Calculated properties

a mean-field microkinetic model on rev-vdW-DF2 (worse than guessing on published processes) gives thermal ALD of NbSi2 on Si-terminated NbSi2(10-12) from NbF5, then Si2H6 (doses: 10 Pa for 2 s then 100 Pa for 10 s, with 5 s purges) (remark: this model missed its lab check; saturation is unsure, as dense layers rebuild the surface; self-limited growth; the amount may depend on the film's assumed reach) a net Nb deposition per ALD cycle at 200 °C of 12 atoms/nm², a net Si deposition per ALD cycle at 200 °C of 24 atoms/nm², a net Nb deposition per ALD cycle at 300 °C of 13 atoms/nm², a net Si deposition per ALD cycle at 300 °C of 26 atoms/nm², a net Nb deposition per ALD cycle at 400 °C of 12 atoms/nm² and a net Si deposition per ALD cycle at 400 °C of 25 atoms/nm².